DFT results

Q: What does PBEsol give for Be3 Hg1 S2 Te2 (space group Cmm2, #35)?
A: The effective mass of electrons is 0.15 mₑ.

Q: What does HISS give for a two-dimensional crystal of stannous selenide (space group P2<sub>1</sub>/m, #11) (1 layer) (remark: doubtful: the cells may differ in a second way, such as a distortion that only some of them made, so their differences needn't come from the stated change)?
A: The effective mass of electrons is 0.12 mₑ.

Q: What does OFR2 give for Al3 La1 S6 (space group R3, #146)?
A: The effective mass of electrons is 0.34 mₑ.

Task: estimate the r²SCAN+D3(BJ)-ATM result for Al2 In1 P2 Sb1 (space group Imm2, #44).
Answer: effective mass of electrons 0.19 mₑ